Computed values

Q: What does DFT-HSE06 give for Sn on the Al site in Ti₅ZnAl₂ intermetallic (C2/m) (substitution level 1/8)?
A: The N(E) within ~0.4 eV of EF is 0.707 states/eV per atom.

Q: What does r²SCAN+rVV10 give for Hf₂PdNi₃Al₂ intermetallic (P4̄m2)?
A: The N(E) within ~0.4 eV of EF is 0.604 states/eV per atom.

Task: estimate the HISS result for O on the N site (3-fold site) in a sheet of ditungsten trinitride (substitution level 1/21).
Answer: N(E) within ~0.4 eV of EF 0.214 states/eV per atom

Q: What does SOGGA give for Ag2Au2Sn (Cm)?
A: The N(E) within ~0.4 eV of EF is 0.279 states/eV per atom and the energy relative to the composition-weighted average of Ag₄Sn and Au₄Sn in their I4/m forms is -36.06 meV atom⁻¹.